DFT results

1. orthorhombic BaGdPt2 in Pmmn, #59: DFT-r2SCAN density 10.80 g/cm³, energy above competing phases 53 meV/atom, cohesive energy 5.39 eV/atom, states at Fermi level 0.48 per eV per atom